Calculated properties

1. a-SiO2 with F at an areal density of 4.1 × 10¹⁴ cm⁻², etch step (*O)SiF3 + CF2(g) → SiF3-CF2-*O (CF2 inserting into the Si-O back bond; once the site has reacted with 2 HF), site Si initially bonded to F (1.56 Å), F (1.57 Å), F (1.57 Å) and O (1.60 Å), breaking the 1.60 Å bond, 1.45 nm² cell: r²SCAN+rVV10 (remark: one patch of a glass that a learned potential made; one site of one small amorphous model; the surface is metastable, as it has a lower form) length of the new silicon–carbon bond in the reaction product 1.90 Å, length of the new oxygen–carbon bond in the reaction product 1.36 Å